NbMoAl₆ (space group No. 123), pressurized to 16 GPa; r2SCAN meta-GGA; density of states within about 0.2 eV of the Fermi level: 0.363 states/eV per atom
CuAl₃ (space group No. 139); r2SCAN meta-GGA; density of states within about 0.2 eV of the Fermi level: 0.323 states/eV per atom; mean Fermi velocity: 13.18 10⁵ m/s